## amorphous ternary oxide containing indium and gallium in a mole ratio of 1 to 1, metal with a share of the trapped electrons at an O vacancy holding one H (charge -1; with two electrons trapped on metals)
r2SCAN ΔSCF results
remark: not checked against measurements; a learned potential made the glass; some sites may ionize in a larger cell; some sites aren't minima in HSE06; some sites include a lasting rearrangement of the glass; most sites are probably less stable than at charge +1
scatter (1σ) of the core-level Ga 2p binding-energy shift (over 24 sites where that is Ga): 0.32 eV
scatter (1σ) of the core-level In 3d binding-energy shift (over 36 sites where that is In): 0.28 eV

## amorphous ternary oxide containing gallium and zinc in a mole ratio of 5 to 1, nearest metal to an H on metal at an O vacancy holding one H (charge -1; with two electrons trapped on metals)
r2SCAN ΔSCF results
remark: not checked against measurements; a learned potential made the glass; some sites include a lasting rearrangement of the glass
scatter (1σ) of the core-level Ga 2p binding-energy shift (over 21 sites where that is Ga): 0.25 eV

## amorphous In-Ga-Zn oxide (In:Ga:Zn = 3:2:1), nearest metal to an H on metal at interstitial H (charge -1)
LAK ΔSCF on r2SCAN geometries results
remark: not checked against measurements; a learned potential made the glass; some sites include a lasting rearrangement of the glass; most sites probably have a lower form
scatter (1σ) of the core-level Ga 2p binding-energy shift (over 9 sites where that is Ga): 0.14 eV
scatter (1σ) of the core-level Zn 2p binding-energy shift (over 7 sites where that is Zn): 0.20 eV